Calculated properties

Crystal & Space group & Case & Functional & Result \\
\hline
ScInAlN₃ & P3m1 & - & LDA & lowest optical phonon at the zone centre (negative if imaginary) 135.0 cm⁻¹; mean electronic relative permittivity 8.079; long-wavelength refractive index (mean over directions) 2.842; birefringence (extraordinary less ordinary index) -0.016 \\
GeSi₃ & C2/m & pressurized to 3 GPa & GFN1-xTB (tight binding) & lowest optical phonon at the zone centre (negative if imaginary) 71.56 cm⁻¹ \\
InGaNAs & P3m1 & - & PET-OMAD-S+D3(BJ) (machine-learned potential) & lowest optical phonon at the zone centre (negative if imaginary) 24.58 cm⁻¹ \\
TlGaPAs & Pmm2 & uniaxially strained by +2% along [001], zero transverse strain & LDA & lowest optical phonon at the zone centre (negative if imaginary) 52.59 cm⁻¹ \\
Ga₃AlN₂P₂ & Cmm2 & (001) in-plane biaxial strain of +3.6%, no out-of-plane cell relaxation & GGA-PBEsol & lowest optical phonon at the zone centre (negative if imaginary) 106.1 cm⁻¹ \\
MgZnO₂ & R3̄m & (0001) in-plane biaxial strain of -1.5%, no out-of-plane cell relaxation & MACE-MPA-0 (machine-learned potential) & lowest optical phonon at the zone centre (negative if imaginary) 161.4 cm⁻¹ \\
BiAlO₂Te & I4mm & - & SevenNet-l3i5 (machine-learned potential) & lowest optical phonon at the zone centre (negative if imaginary) 81.80 cm⁻¹ \\
rock-salt indium(III) antimonide & - & +1.5% equibiaxial strain in (001) & SevenNet-l3i5 (machine-learned potential) & lowest optical phonon at the zone centre (negative if imaginary) -25.90 cm⁻¹ \\
cubic perovskite rubidium lead tribromide & - & - & r²SCAN & lowest optical phonon at the zone centre (negative if imaginary) -30.59 cm⁻¹ \\
PtZnSi & F-43m & - & SevenNet-l3i5 (machine-learned potential) & lowest optical phonon at the zone centre (negative if imaginary) 148.5 cm⁻¹ \\
TaNb2C3 & R32 & +1.5% uniaxial strain along [0001] & PET-MAD-S 1.6 (machine-learned potential) & lowest optical phonon at the zone centre (negative if imaginary) 139.7 cm⁻¹ \\
Hf3ZrMo8 & R3m & - & PET-OMAD-S (machine-learned potential) & lowest optical phonon at the zone centre (negative if imaginary) 77.99 cm⁻¹ \\